compound, space group, case, theory, result
AlGaPSb, "Pmc21, orthorhombic", on the lattice of GaAlAsSb, r2SCAN meta-GGA, shear modulus (Hill average) 39.02 GPa; Young's modulus (Hill average) 93.62 GPa; Poisson's ratio (Hill average) 0.200; longitudinal speed of sound in a polycrystal 5.101 km/s; transverse speed of sound in a polycrystal 3.126 km/s
GaInAu2Te4, "I-42m, tetragonal", -, GGA-PBEsol, shear modulus (Hill average) 16.32 GPa; Young's modulus (Hill average) 44.34 GPa; elastic constant C11 65.71 GPa; elastic constant C12 45.35 GPa; elastic constant C13 46.03 GPa; elastic constant C33 64.23 GPa